{"formula": "TaNb2Mo", "sg": "Immm", "case": "on the lattice of HfNb2Mo", "xc": "DFT (PBEsol)", "electronic DOS in a window of about ±0.2 eV centered on the Fermi energy [states/eV per atom]": 0.995, "⟨vF⟩ [10⁵ m/s]": 4.629, "ħω_p (directional average) [eV]": 6.611, "directionally averaged resistivity–mean free path product [10⁻¹⁶ Ω m²]": 6.682}